With PBEsol, we obtain for As substituting for Sn in RhSn2 (I4/mcm) (1 in 16) a mean density of states in a window of roughly ±0.4 eV centred on EF of 0.394 states/eV per atom.